First-principles data

| compound | space group | theory | result |
|---|---|---|---|
| CrNi15Al4 | P4/mmm | r2SCAN with spin–orbit coupling | Cr orbital magnetic moment (spin quantization axis along c) 0.002 μ_B; orbital contribution to the Cr magnetic moment with spins oriented along the a axis -0.003 μ_B |
| tetragonal Ni<sub>2</sub>PdCu | P4/mmm | r2SCAN with spin–orbit coupling | Pd orbital magnetic moment (spin quantization axis along c) 0.019 μ_B; orbital contribution to the Pd magnetic moment with spins oriented along the a axis 0.017 μ_B |
| Cr3Pt | Pm-3n | r2SCAN with spin–orbit coupling | Cr orbital moment for magnetization along [1 −1 −1] 0.004 μ_B; Cr orbital moment for magnetization along [110] 0.003 μ_B |
| hexagonal NiPd<sub>3</sub> | P6<sub>3</sub>/mmc | r2SCAN with spin–orbit coupling | Pd orbital magnetic moment (spin quantization axis along c) 0.033 μ_B |
| orthorhombic Ir<sub>2</sub>CoSi | Cmcm | r2SCAN with spin–orbit coupling | Ir orbital magnetic moment (spin quantization axis along c) 0.011 μ_B; Si orbital magnetic moment (spin quantization axis along c) 0.001 μ_B; μ<sub>orb</sub> of Ir (spins ∥ b) 0.025 μ_B; μ<sub>orb</sub> of Co (spins ∥ b) 0.068 μ_B; μ<sub>orb</sub> of Si (spins ∥ b) -0.006 μ_B |
| ZrCo | Pnma | r2SCAN with spin–orbit coupling | orbital contribution to the Co magnetic moment with spins oriented along the a axis 0.036 μ_B; Zr orbital magnetic moment (spin quantization axis along c) -0.008 μ_B; Co orbital magnetic moment (spin quantization axis along c) 0.047 μ_B |
| MnH2Cl2 | C2/m | r2SCAN with spin–orbit coupling | μ<sub>orb</sub> of Mn (spins ∥ b) 0.004 μ_B; orbital contribution to the Mn magnetic moment with spins oriented along the a axis 0.004 μ_B |
| ScCoCuSi2 | I-4m2 | r2SCAN with spin–orbit coupling | Sc orbital magnetic moment (spin quantization axis along c) 0.005 μ_B; orbital contribution to the Sc magnetic moment with spins oriented along the a axis 0.008 μ_B |
| FeNi9Ga2 | P4/mmm | r2SCAN with spin–orbit coupling | Fe orbital magnetic moment (spin quantization axis along c) 0.050 μ_B; orbital contribution to the Fe magnetic moment with spins oriented along the a axis 0.048 μ_B |
| ZrFe2SiP | I4mm | r2SCAN with spin–orbit coupling | Fe orbital magnetic moment (spin quantization axis along c) 0.022 μ_B; orbital contribution to the Fe magnetic moment with spins oriented along the a axis 0.026 μ_B |
| tetragonal Hf<sub>2</sub>FeNi<sub>9</sub> | P4/mmm | r2SCAN with spin–orbit coupling | Fe orbital magnetic moment (spin quantization axis along c) 0.056 μ_B; orbital contribution to the Fe magnetic moment with spins oriented along the a axis 0.056 μ_B |
| orthorhombic CrCo<sub>3</sub> | Pmmn | r2SCAN with spin–orbit coupling | Cr orbital magnetic moment (spin quantization axis along c) 0.000 μ_B; orbital contribution to the Cr magnetic moment with spins oriented along the a axis -0.004 μ_B |
| monoclinic V<sub>4</sub>CrAl | C2/m | r2SCAN with spin–orbit coupling | Cr orbital magnetic moment (spin quantization axis along [0.13 0 1]) -0.011 μ_B; μ<sub>orb</sub> of Cr (spins ∥ b) -0.011 μ_B |
| MnCuGa | P63/mmc | r2SCAN with spin–orbit coupling | Mn orbital magnetic moment (spin quantization axis along c) 0.008 μ_B; orbital contribution to the Mn magnetic moment with spins oriented along the a axis 0.007 μ_B |
| orthorhombic Ni<sub>5</sub>Ir | Cmmm | r2SCAN with spin–orbit coupling | μ<sub>orb</sub> of Ir (spins ∥ b) 0.142 μ_B; orbital contribution to the Ir magnetic moment with spins oriented along the a axis 0.151 μ_B |
| monoclinic MnGeSe<sub>3</sub> | P2<sub>1</sub>/m | r2SCAN with spin–orbit coupling | Mn orbital magnetic moment (spin quantization axis along [1 0 −0.23]) 0.027 μ_B; μ<sub>orb</sub> of Mn (spins ∥ b) 0.026 μ_B |
| monoclinic Co<sub>2</sub>Rh<sub>2</sub>Pt | C2/m | r2SCAN with spin–orbit coupling | Co orbital magnetic moment (spin quantization axis along [1 0 0.06]) 0.088 μ_B; Rh orbital magnetic moment (spin quantization axis along [1 0 0.06]) 0.064 μ_B; Pt orbital magnetic moment (spin quantization axis along [1 0 0.06]) 0.042 μ_B; μ<sub>orb</sub> of Co (spins ∥ b) 0.088 μ_B; μ<sub>orb</sub> of Rh (spins ∥ b) 0.054 μ_B; μ<sub>orb</sub> of Pt (spins ∥ b) 0.087 μ_B |
| Zr2Co3Ni4 | Fmmm | r2SCAN with spin–orbit coupling | μ<sub>orb</sub> of Zr (spins ∥ b) -0.011 μ_B |
| Fe4Rh | R-3m | r2SCAN with spin–orbit coupling | Rh orbital magnetic moment (spin quantization axis along c) 0.060 μ_B; orbital contribution to the Rh magnetic moment with spins oriented along the a axis 0.060 μ_B |
| monoclinic PdCrSe<sub>4</sub> | C2/m | r2SCAN with spin–orbit coupling | Cr orbital magnetic moment (spin quantization axis along [1 0 0.90]) -0.007 μ_B; μ<sub>orb</sub> of Cr (spins ∥ b) -0.016 μ_B |
| Co2ZnAl3 | P4/mmm | r2SCAN with spin–orbit coupling | Co orbital magnetic moment (spin quantization axis along c) 0.023 μ_B; orbital contribution to the Co magnetic moment with spins oriented along the a axis 0.024 μ_B |
| orthorhombic CoRh<sub>2</sub>Se<sub>2</sub> | Ibam | r2SCAN with spin–orbit coupling | μ<sub>orb</sub> of Co (spins ∥ b) 0.043 μ_B; μ<sub>orb</sub> of Rh (spins ∥ b) 0.007 μ_B |
| triclinic CaCr(CO<sub>3</sub>)<sub>2</sub> | P-1 | r2SCAN with spin–orbit coupling | Cr orbital magnetic moment (spin quantization axis along [0.93 1 0.45]) -0.033 μ_B; Cr orbital magnetic moment (spin quantization axis along [1 −0.03 −0.83]) -0.011 μ_B |
| monoclinic ScFe<sub>2</sub>Pd<sub>8</sub> | C2/m | r2SCAN with spin–orbit coupling | μ<sub>orb</sub> of Fe (spins ∥ b) 0.057 μ_B; Fe orbital magnetic moment (spin quantization axis along [0.19 0 1]) 0.059 μ_B |